formula & symmetry & system & theory & avg. 1NN radial relaxation around the defect (+ outward, − inward) [Å] & largest atomic shift in the host crystal [Å] \\
\hline
Mo2S3Se & P-3m1 & neutral S vacancy (site 1 of 3), 36-atom cell & r2SCAN+D3(BJ) & -0.003 & 0.091 \\
KZnAs & P6_3/mmc & Vac_As[0] center, 24-atom cell & PBEsol & -0.066 & 0.066 \\
LaAg2 & Fd-3m & Ag_La[0] center, 24-atom cell & PBEsol & -0.044 & 0.270 \\
W3MoSSe7 & P3m1 & neutral W vacancy (site 3 of 3), 36-atom cell & PBE+D3(BJ) & 0.007 & 0.130 \\
ordered Zr0.5Ti0.5N & R-3m & Vac_N[0] center, 28-atom cell & PBEsol & 0.086 & 0.121 \\
ordered W0.75Mo0.25S0.5Se1.5 & P3m1 & S_Se[0] center (site 3 of 6), 36-atom cell & PBE+D3(BJ) & -0.033 & 0.034 \\
MnP-type PdGe & - & Vac_Pd[0] center, 32-atom cell & PBEsol & -0.070 & 0.175 \\
ordered LiSbSe1.5S0.5 & P1 & Li_S[0] center, 32-atom cell & PBEsol & 0.181 & 1.187 \\
TaSTe & I-4m2 & Vac_Ta[0] center, 24-atom cell & r2SCAN & 0.013 & 0.546 \\
beta-Si3N4 & P63/m & neutral N vacancy (site 1 of 2), 28-atom cell & PBEsol & -0.103 & 0.202 \\
ordered Ga0.4Al0.6P0.6As0.4 & Cm & As_Al[0] center (next to 4 P), 30-atom cell & PBE & 0.142 & 0.167 \\
ordered BTa0.5Nb0.5O4 & I-4m2 & Ta_B[0] center (site 2 of 2), 48-atom cell & PBE & 0.318 & 0.329 \\